isolated As⁰–Hf⁰ atom pair, lowest electronic state found, relative to the separate atoms / scalar-relativistic r2SCAN (remark: not checked against measurements) / potential energy of interaction with the atoms 0.35 Å apart 8230.1 eV / potential energy of interaction with the atoms 0.4 Å apart 5566.8 eV / potential energy of interaction with the atoms 0.45 Å apart 3904.3 eV / potential energy of interaction with the atoms 0.5 Å apart 2808.4 eV / potential energy of interaction with the atoms 0.6 Å apart 1492.5 eV / potential energy of interaction with the atoms 0.7 Å apart 818.6 eV
isolated Co⁰–Y⁰ atom pair, lowest electronic state found, relative to the separate atoms / scalar-relativistic ωB97M-V (remark: not checked against measurements) / potential energy of interaction with the atoms 0.25 Å apart 10703.6 eV / potential energy of interaction with the atoms 0.3 Å apart 7015.9 eV / potential energy of interaction with the atoms 0.35 Å apart 4657.3 eV / potential energy of interaction with the atoms 0.4 Å apart 3237.1 eV / potential energy of interaction with the atoms 0.45 Å apart 2322.9 eV / potential energy of interaction with the atoms 0.5 Å apart 1693.0 eV
an isolated pair of neutral Na and Zn atoms, lowest electronic state found, relative to the separate atoms / scalar-relativistic LDA (remark: not checked against measurements) / potential energy of interaction with the atoms 1 Å apart 52.41 eV / potential energy of interaction with the atoms 1.1 Å apart 33.09 eV / potential energy of interaction with the atoms 1.2 Å apart 21.63 eV / potential energy of interaction with the atoms 1.3 Å apart 14.66 eV / potential energy of interaction with the atoms 1.4 Å apart 10.28 eV / potential energy of interaction with the atoms 1.5 Å apart 7.328 eV
isolated Zn⁰–Ba⁰ atom pair, lowest electronic state found, relative to the separate atoms / scalar-relativistic MP2 (remark: not checked against measurements) / potential energy of interaction with the atoms 0.45 Å apart 3288.1 eV / potential energy of interaction with the atoms 0.5 Å apart 2363.2 eV / potential energy of interaction with the atoms 0.6 Å apart 1319.3 eV / potential energy of interaction with the atoms 0.7 Å apart 780.5 eV / potential energy of interaction with the atoms 0.8 Å apart 468.8 eV / potential energy of interaction with the atoms 0.9 Å apart 284.0 eV
isolated Be⁰–Sr⁰ atom pair, lowest electronic state found, relative to the separate atoms / scalar-relativistic Hartree-Fock (remark: not checked against measurements) / potential energy of interaction with the atoms 0.1 Å apart 10500.2 eV / potential energy of interaction with the atoms 0.125 Å apart 7260.1 eV / potential energy of interaction with the atoms 0.15 Å apart 5247.0 eV / potential energy of interaction with the atoms 0.2 Å apart 3031.1 eV / potential energy of interaction with the atoms 0.25 Å apart 1951.3 eV / potential energy of interaction with the atoms 0.3 Å apart 1353.3 eV
an isolated pair of neutral Sb and Ba atoms, lowest electronic state found, relative to the separate atoms / scalar-relativistic r2SCAN (remark: not checked against measurements) / potential energy of interaction with the atoms 0.8 Å apart 785.2 eV / potential energy of interaction with the atoms 0.9 Å apart 502.9 eV / potential energy of interaction with the atoms 1 Å apart 326.3 eV / potential energy of interaction with the atoms 1.1 Å apart 218.1 eV / potential energy of interaction with the atoms 1.2 Å apart 149.7 eV / potential energy of interaction with the atoms 1.3 Å apart 104.7 eV
isolated Fe⁰–Se⁰ atom pair, lowest electronic state found, relative to the separate atoms / scalar-relativistic CCSD(T) (remark: not checked against measurements; less sure, as one determinant describes the pair poorly) / potential energy of interaction with the atoms 1 Å apart 102.8 eV
isolated W⁰–Os⁰ atom pair, lowest electronic state found, relative to the separate atoms / scalar-relativistic Hartree-Fock (remark: not checked against measurements) / potential energy of interaction with the atoms 0.45 Å apart 7422.6 eV / potential energy of interaction with the atoms 0.5 Å apart 5217.6 eV / potential energy of interaction with the atoms 0.6 Å apart 2629.4 eV / potential energy of interaction with the atoms 0.7 Å apart 1424.8 eV / potential energy of interaction with the atoms 0.8 Å apart 807.9 eV / potential energy of interaction with the atoms 0.9 Å apart 470.6 eV
an isolated pair of neutral Ti and Rb atoms, lowest electronic state found, relative to the separate atoms / scalar-relativistic LDA (remark: not checked against measurements) / potential energy of interaction with the atoms 0.6 Å apart 805.4 eV / potential energy of interaction with the atoms 0.7 Å apart 496.0 eV / potential energy of interaction with the atoms 0.8 Å apart 312.3 eV / potential energy of interaction with the atoms 0.9 Å apart 197.5 eV / potential energy of interaction with the atoms 1 Å apart 127.8 eV / potential energy of interaction with the atoms 1.1 Å apart 84.56 eV
an isolated pair of neutral Ga and Rb atoms, lowest electronic state found, relative to the separate atoms / scalar-relativistic PBE0 (remark: not checked against measurements) / potential energy of interaction with the atoms 2 Å apart 3.681 eV / potential energy of interaction with the atoms 2.2 Å apart 1.756 eV / potential energy of interaction with the atoms 2.4 Å apart 0.706 eV / potential energy of interaction with the atoms 2.6 Å apart 0.159 eV / potential energy of interaction with the atoms 2.8 Å apart -0.117 eV
isolated Ag⁰–Hg⁰ atom pair, lowest electronic state found, relative to the separate atoms / scalar-relativistic Hartree-Fock (remark: not checked against measurements) / potential energy of interaction with the atoms 2.6 Å apart 0.366 eV
isolated Nb⁰–Pd⁰ atom pair, lowest electronic state found, relative to the separate atoms / scalar-relativistic LDA (remark: not checked against measurements) / potential energy of interaction with the atoms 0.7 Å apart 914.7 eV / potential energy of interaction with the atoms 0.8 Å apart 535.8 eV / potential energy of interaction with the atoms 0.9 Å apart 314.5 eV / potential energy of interaction with the atoms 1 Å apart 188.1 eV / potential energy of interaction with the atoms 1.1 Å apart 114.1 eV / potential energy of interaction with the atoms 1.2 Å apart 69.16 eV
isolated Si⁰–Ti⁰ atom pair, lowest electronic state found, relative to the separate atoms / scalar-relativistic MP2 (remark: not checked against measurements; less sure, as one determinant describes the pair poorly) / potential energy of interaction with the atoms 0.9 Å apart 113.0 eV
isolated Ge⁰–Bi⁰ atom pair, lowest electronic state found, relative to the separate atoms / scalar-relativistic r2SCAN (remark: not checked against measurements; lacks spin-orbit coupling, which matters here) / potential energy of interaction with the atoms 1.8 Å apart 4.332 eV / potential energy of interaction with the atoms 2 Å apart -0.113 eV / potential energy of interaction with the atoms 2.2 Å apart -1.813 eV
isolated Ne⁰–Ba⁰ atom pair, lowest electronic state found, relative to the separate atoms / scalar-relativistic CCSD(T) (remark: not checked against measurements) / potential energy of interaction with the atoms 3.25 Å apart 0.120 eV / potential energy of interaction with the atoms 3.5 Å apart 0.083 eV
isolated Te⁰–Xe⁰ atom pair, lowest electronic state found, relative to the separate atoms / scalar-relativistic MP2 (remark: not checked against measurements) / potential energy of interaction with the atoms 1.4 Å apart 74.77 eV / potential energy of interaction with the atoms 1.5 Å apart 52.59 eV / potential energy of interaction with the atoms 1.6 Å apart 36.83 eV / potential energy of interaction with the atoms 1.8 Å apart 17.68 eV / potential energy of interaction with the atoms 2 Å apart 8.236 eV / potential energy of interaction with the atoms 2.2 Å apart 3.777 eV